[HSE06 with spin-orbit coupling] Cd3Te4Zn [P-43m]: calculated band gap = 1.41 eV
[HSE06] CSeY2 [P6_3/mmc]: calculated band gap = 0.51 eV
[GGA-PBEsol] Ca3N [P6_3/mcm]: calculated band gap = 0.00 eV
[HSE06] Br6GdRb3 [C2/c]: calculated band gap = 5.32 eV